clean Si(001)-2×1, band of the Si-H stretch of SiH bonded to two Cl and Ge (one mode per cell) at the reacting site after the step SiH2Cl2(g) → SiHCl2* + H* (at the two atoms of one dimer (bare Si and bare Ge)), 2.4 nm² cell by rev-vdW-DF2 (remark: the product may have lower forms) => mean length of the stretching bonds 1.494 Å
α-cristobalite SiO2(101) with a single-silanol density of 4.9 nm⁻², band of the Si-O stretch of OH bonded to Hf and Si (mixed with the motion of the slab's own bonds; one mode per cell) at the reacting site after the step Hf-O-H* + ZrCl4 → Hf-O-ZrCl3* + HCl (earlier: HfCl4 binds at O-H and loses Cl as HCl, then H2O replaces the grafted group's Cl with OH, releasing HCl (three times)), cell area 1.6 nm² by rev-vdW-DF2 (remark: the product may have lower forms) => mean length of the stretching bonds 1.700 Å
(0001)-oriented β-Si3N4 with 6.0 NH2 and 6.0 NH surface species per nm², band of the antisymmetric N-H stretch of weakly hydrogen-bonded NH2 bonded to Si (5 modes per cell) at the reacting site after the step N-H* + MoCl5 → N-MoCl4* + HCl, cell area 1.5 nm² by PBEsol (remark: the product may have lower forms) => mean length of the stretching bonds 1.022 Å
hydroxylated α-Al2O3(0001) (15.3 bridging OH/nm²), band of the symmetric C-H stretch of CH3 bonded to O (3 modes per cell) at the reacting site after the step O-H* + Hf(OMe)4 → O-Hf(OMe)3* + MeOH, cell area 1.4 nm² by PBEsol (remark: the product may have lower forms) => mean length of the stretching bonds 1.110 Å
4H-SiC(0001) with 1 ML of H atop the surface Si atoms, band of the symmetric C-H stretch of CH3 bonded to Si (3 modes per cell) at the reacting site after the step Si-H* + SiMe3(NMe2) → Si-SiMe3* + HNMe2, cell area 1.0 nm² by rev-vdW-DF2 (remark: the product may have lower forms) => mean length of the stretching bonds 1.104 Å
hydroxylated monoclinic HfO2(-111) slab carrying 2.3 bridging and 2.3 terminal OH groups per square nanometer, band of the symmetric C-H stretch of CH3 bonded to O (3 modes per cell) at the reacting site after the step O-H* + Hf(OMe)4 → O-Hf(OMe)3* + MeOH, cell area 1.3 nm² by r2SCAN+rVV10 (remark: the product may have lower forms) => mean length of the stretching bonds 1.095 Å, Cartesian force constant between the bond's two atoms (along the bond) 29.3 eV/Å²
pristine Ru(0001), band of the symmetric C-H stretch of CH3 bonded to three Ru (one mode per cell) at the reacting site before the step Me* + H* → CH4 (earlier: CH4 dissociates at a bond to H), cell area 1.0 nm² by r2SCAN+rVV10 => mean length of the stretching bonds 1.121 Å, Cartesian force constant between the bond's two atoms (along the bond) 23.8 eV/Å²